- rhombohedral LuPdCu3Sn [R3m, rhombohedral]: HSE06, intrinsic part, bands filled at 300 K σSH (HSE06) 16 ħ/e S/cm, HSE06 spin Hall conductivity with spin polarization parallel to the spin current 54 ħ/e S/cm